{"compound": "YZrSe3", "space_group": "P2_1/m, #11", "method": "HSE06", "remark": "doubtful: it includes the strain energy of another functional's geometry", "formation energy [eV/atom]": -1.75}
{"compound": "Sc2PtSn", "space_group": "P4/mmm", "method": "PBEsol", "lowest optical phonon at the zone centre (negative if imaginary) [cm⁻¹]": 67.84}
{"compound": "NbCoAl5", "space_group": "P4/mmm, #123", "system": "neutral Co antisite on the Al site (11-fold site), calculated in a cell of 28 atoms", "method": "PBEsol", "density of states within about 0.4 eV of the Fermi level [states/eV per atom]": 0.448}
{"compound": "VTeSe4", "system": "sheet", "method": "r2SCAN", "ionization energy [eV]": 5.17}